First-principles data

Formula, Space group, System, Theory, Remark, Result
HgAgAu₅Pd₂, P1̄, "P1̄ chemical order, 0% hetero-pairs", PET-MAD-S 1.6 (machine-learned potential), -, ΔEf -0.06 eV atom⁻¹
GaAlNAs, Pmm2, "Pmm2 chemical order, 44% hetero-pairs", LDA, -, N(E) within ~0.4 eV of EF 0.140 states/eV per atom
CuRu₃Ti₄, Fmmm, -, BEEF-vdW, doubtful: it includes the strain energy of another functional's geometry, relative energy vs. Pmmm ordering 5.362 meV per atom
Al₅Ga₂P₄As₃, R3m, biaxially strained by +1.5% in the (101̄0) plane, PET-OMAD-S (machine-learned potential), -, average volume per atom 21.8 A^3/atom